Computed values

Compound  Space group  Case  Method  Remark  Result
Pb5SiC2  P3m1, No. 156  biaxial ε∥ = -1.5%, (0001) plane  SevenNet-0 (machine-learned potential)  -  strain-induced change in total energy 3.198 meV/atom; mean in-plane normal stress in the tension-positive convention -1.463 GPa
Nb2AsP  Imm2  +3% uniaxial strain along [010], other dimensions held  PET-OMAD-S (machine-learned potential)  -  strain-induced change in total energy 11.82 meV/atom; uniaxial stress σ (positive in tension) 7.588 GPa
Ti3Hf2N5  C2/m, No. 12  biaxial ε∥ = +2%, (001) plane  r2SCAN meta-GGA  doubtful  strain-induced change in total energy 13.79 meV/atom
AlGa6N7  C2/m, No. 12  biaxial ε∥ = +1%, (100) plane  r2SCAN meta-GGA  -  strain-induced change in total energy 2.375 meV/atom; mean in-plane normal stress in the tension-positive convention 4.024 GPa
Si8C7Ge  Pm, No. 6  +2% biaxial strain parallel to (100), zero out-of-plane strain  PET-OMat-S (machine-learned potential)  -  strain-induced change in total energy 12.21 meV/atom; mean in-plane normal stress in the tension-positive convention 8.090 GPa
Zr2CN  R-3m, No. 166  biaxial ε∥ = -0.5%, (0001) plane  PET-MAD-S 1.6 (machine-learned potential)  -  strain-induced change in total energy 0.911 meV/atom; mean in-plane normal stress in the tension-positive convention -2.322 GPa
TiSiO4  F-43m, No. 216  +1.5% biaxial strain parallel to (001), zero out-of-plane strain  LDA+U  -  strain-induced change in total energy 6.716 meV/atom; mean in-plane normal stress in the tension-positive convention 3.390 GPa
cubic GaN  -  +3% biaxial strain parallel to (001), zero out-of-plane strain  DFT (PBEsol)  -  strain-induced change in total energy 24.98 meV/atom; mean in-plane normal stress in the tension-positive convention 11.00 GPa